compound & symmetry & system & theory & remark & result \\
\hline
indium gallium zinc oxide & R3m & scandium substitutional on zinc, ordered structure, charge state +1, phonon-carrier scattering neglected, defect concentration 1×10²⁰ cm⁻³, directionally averaged & r2SCAN + T-matrix and Boltzmann transport & this method missed its lab check on dopants that give free carriers; the defect's scattering is probably a little low; the real, disordered material conducts heat much less well & LTC at 300 K with the defect modelled solely by changes in interatomic force constants 23.9 W/mK \\
H$_{2}$S on amorphous SiO$_{2}$ (4.1 F per nm²) & - & undissociated, 0.69 molecules/nm² & r2SCAN+rVV10 & one small patch, and a learned potential made the glass; the surface is metastable, as it has a lower form & energy cost of deforming the surface to its adsorbed geometry 0.01 eV; distortion energy of the adsorbate, E$_{dist}$,ads 0.00 eV; adsorbate-surface interaction energy E$_{int}$ at the adsorbed geometry -0.30 eV; adsorption energy contribution from nonlocal vdW correlation -0.18 eV; adsorption ΔZPE 0.05 eV; top harmonic vibrational wavenumber of the adsorbate 2710 cm⁻¹ \\